Computed values

Compound; Space group; System; Method; Remark; Result
Sm2VRh3Si4; C222; double counting: fixed, kelvin: 600; PBEsol+DMFT at 600 K with a fixed double counting; 4f levels left out; magnetic-ion PDOS normalized to the total DOS at the poorer DMFT gap edge (0 when the gap is absent or determined by a wide band) 0.0 %
LiNbCo2H6; Fm-3m; NSP calculation; r²SCAN; -; bulk modulus B_0 161 GPa
Ni2FeO2(BO3); Pbam; -; r2SCAN+U; -; "maximum on-site magnetic moment 3.96 μB; net magnetization 0.41 T; E(lowest non-FM order) − E(FM) -46 meV per magnetic atom"
CsNaMn2As2; P4mm; -; r²SCAN; -; magnetic moment per atom 0.00 μB/atom
RbNi3O6; Cmcm; -; r2SCAN+rVV10; -; V/N 13.6 A^3/atom
CaTiF5; C2/c; -; r2SCAN+U; -; "volumetric mass density 2.90 g cm⁻³; E_compound − E_competing phases 0 meV/atom"
TlCuZrS3; Cmcm; -; r2SCAN+rVV10; -; computed E_gap 0.88 eV
Rb6CdO4; P63mc; -; r2SCAN+rVV10; -; magnetic moment per atom 0.00 μB/atom
Li3Al2H8(BH4); P1; -; r²SCAN; -; magnetic moment per atom 0.00 μB/atom
RbSbF6; Fm-3m; -; HSE06; -; E_form -2.67 eV atom⁻¹
InHf2NbO8; P1; -; r2SCANh; -; E_form -3.14 eV atom⁻¹
NaSbSeS; Cc; -; HSE06; -; computed E_g^dir 1.89 eV